[HSE] orthorhombic VRbTe3 [C222_1]: density of states within about 0.2 eV of the Fermi level = 0.164 states/eV per atom
[mBEEF] WZrS2Se2 [P3m1], on the lattice of WVS2Se2: density of states within about 0.2 eV of the Fermi level = 0.199 states/eV per atom
[MS1] hexagonal tantalum diphosphide (TaP2) [P6/mmm]: density of states within about 0.2 eV of the Fermi level = 0.621 states/eV per atom, mean Fermi velocity = 6.673 10⁵ m/s
[r²SCAN] hexagonal Nb2BP [P6_3/mmc]: density of states within about 0.2 eV of the Fermi level = 0.264 states/eV per atom
[BLYP] MnFePdGa [F-43m]: density of states within about 0.2 eV of the Fermi level = 0.715 states/eV per atom, mean Fermi velocity = 1.793 10⁵ m/s, spin polarisation near the Fermi level = 43.53 %, largest spin moment on one atom = 3.167 μB
[LDA] orthorhombic Sn3Si2 [Imm2], -0.5% uniaxial strain along [010]: density of states within about 0.2 eV of the Fermi level = 0.075 states/eV per atom
[PBEsol+SOC] tetragonal Al3Fe4Si [P4/mmm]: density of states within about 0.2 eV of the Fermi level = 0.999 states/eV per atom, largest spin moment on one atom = 0.659 μB, largest orbital moment on one atom, in size = 0.037 μB
[HISS] rhombohedral TiVCN [R3m], at 2.5 GPa: density of states within about 0.2 eV of the Fermi level = 0.278 states/eV per atom, mean Fermi velocity = 6.103 10⁵ m/s
[GGA-PBEsol] tetragonal Al3OsMn2 [P4/mmm]: density of states within about 0.2 eV of the Fermi level = 0.825 states/eV per atom, spin polarisation near the Fermi level = -66.34 %, shear modulus (Hill average) = 70.79 GPa, Young's modulus (Hill average) = 186.3 GPa, elastic constant C11 = 211.4 GPa, elastic constant C12 = 135.9 GPa
[GGA-PBEsol] Ba2AgCu [P4/mmm]: density of states within about 0.2 eV of the Fermi level = 0.953 states/eV per atom, shear modulus (Hill average) = 13.27 GPa, Young's modulus (Hill average) = 34.35 GPa, elastic constant C11 = 43.09 GPa, elastic constant C12 = 19.48 GPa, elastic constant C13 = 20.02 GPa
[r²SCAN] tetragonal Fe2Pt5Ni [I4/mmm], -3.6% biaxial strain in the (001) plane, other dimensions held: density of states within about 0.2 eV of the Fermi level = 0.662 states/eV per atom, spin polarisation near the Fermi level = -42.07 %, largest spin moment on one atom = 3.426 μB, energy relative to the unstrained cell = 68.01 meV/atom, mean in-plane stress, positive in tension = -23.51 GPa
[LAK] monoclinic AlNb [P2_1/m]: density of states within about 0.2 eV of the Fermi level = 0.454 states/eV per atom, mean Fermi velocity = 4.862 10⁵ m/s
[GGA-PBEsol] cubic InMgSrK [F-43m]: density of states within about 0.2 eV of the Fermi level = 0.913 states/eV per atom, mean Fermi velocity = 4.394 10⁵ m/s, shear modulus (Hill average) = 7.59 GPa, Young's modulus (Hill average) = 20.04 GPa, elastic constant C11 = 20.58 GPa, elastic constant C12 = 17.65 GPa
[HSE03] orthorhombic Al5Ga2Ag [Fmmm]: density of states within about 0.2 eV of the Fermi level = 0.307 states/eV per atom
[r²SCAN+rVV10] hexagonal MoHfSe2Te2 [P-6m2]: density of states within about 0.2 eV of the Fermi level = 0.306 states/eV per atom
[LDA] Rb2AlF6 [P-3m1]: density of states within about 0.2 eV of the Fermi level = 1.601 states/eV per atom
[SCAN+rVV10] hexagonal RuNiMo [P-6m2], on the lattice of MoNiCu: density of states within about 0.2 eV of the Fermi level = 1.341 states/eV per atom, mean Fermi velocity = 3.146 10⁵ m/s, spin polarisation near the Fermi level = 2.04 %, largest spin moment on one atom = 0.113 μB
[HISS] TiNbRuAl5 [P4/mmm]: density of states within about 0.2 eV of the Fermi level = 0.423 states/eV per atom
[r²SCAN] tetragonal Bi3PdZr2 [P-4m2]: density of states within about 0.2 eV of the Fermi level = 0.538 states/eV per atom
[MS-B86bl] MgTi4InN2 [P-6m2]: density of states within about 0.2 eV of the Fermi level = 0.571 states/eV per atom
[r²SCAN] CaC2-type yttrium dicarbide, -1% uniaxial strain along [110]: density of states within about 0.2 eV of the Fermi level = 0.246 states/eV per atom, mean Fermi velocity = 9.518 10⁵ m/s, energy relative to the unstrained cell = 0.932 meV/atom, uniaxial stress, positive in tension = -2.184 GPa
[r²SCAN+D4+SOC] orthorhombic AuK2Br2Cl2 [Cmmm], -0.5% biaxial strain in the (001) plane: density of states within about 0.2 eV of the Fermi level = 0.448 states/eV per atom, energy relative to the unstrained cell = 0.162 meV/atom, mean in-plane stress, positive in tension = -0.188 GPa
[LDA] trigonal Ga2Fe2S5 [P-3m1], +2.4% uniaxial strain along [11-20], other dimensions held (remark: not the ground state): density of states within about 0.2 eV of the Fermi level = 0.954 states/eV per atom, spin polarisation near the Fermi level = -67.74 %, largest spin moment on one atom = 3.115 μB
[MS2] V2PdN [P63/mmc], on the lattice of Ti2PdN: density of states within about 0.2 eV of the Fermi level = 0.703 states/eV per atom